Cu3O2Se2Sr2 (I4/mmm, No. 139) was studied in HISS (remark: doubtful: a missing or small moment may come from starting with too little spin, or none), where its average DOS within approximately ±0.4 eV of the Fermi level equals 0.164 states/eV per atom.
Au substituting for Ni in CaNi3Cu2 (P6/mmm) (1 in 18) was studied in LDA, where its average DOS within approximately ±0.4 eV of the Fermi level equals 0.934 states/eV per atom.
Neutral V_Si in Nb2PtSi2 (P4/mbm, No. 127) (periodic cell with 30 atoms) was studied in PBEsol, where its average DOS within approximately ±0.4 eV of the Fermi level equals 0.557 states/eV per atom.
A neutral S vacancy (next to 1 Al, 2 Cr and 1 Mn) in Mn2Cr3AlS8 (R-3m) (28-atom cell) was studied in r²SCAN, where its total magnetic moment per cell equals 2 μB and its maximum local spin moment equals 4.651 μB.